isotropic Eliashberg theory in r2SCAN run on TcIn (space group I4/mmm) finished: superconducting critical temperature T_c from the isotropic Eliashberg equations = 0.0 K
r2SCAN+rVV10 run on TbS2 (space group P4/nmm), (110) surface finished: surface energy per unit area = 0.71 J/m²
DFT-r2SCAN run on ScNi (space group Pm-3m) finished: spin polarization P of the electric current (P < 0 for minority spin) = 0.00 %, minimum directional plasma frequency = 6.58 eV, largest plasma energy ħω_p along any direction = 6.58 eV, resistivity–mean free path product = 7.2 10⁻¹⁶ Ω m², minimum ρλ over the transport axes = 7.2 10⁻¹⁶ Ω m², highest ρλ among the transport axes = 7.2 10⁻¹⁶ Ω m²
DFT-r2SCAN run on titanium diphosphide (space group Pnma) finished: rigidity modulus = 96 GPa, tensile modulus = 234 GPa
DFT-r2SCAN run on Ti2SnO6 (space group P42/mnm), spin polarisation off finished: volume per atom = 11.0 Å³ per atom
DFT-r2SCAN run on Sc3SeS2 (space group Immm) finished: net magnetization = 0.00 μB/atom
DFT-r2SCAN run on Ce4N3F(110) surface (space group Cmmm) finished: surface energy per unit area = 1.18 J/m²
r2SCAN+DMFT at 600 K with a fixed double counting run on face-centered cubic osmium (remark: with mostly assumed scattering) finished: κ_el (DMFT, PM phase, T = 600 K) = 220.4 W/m·K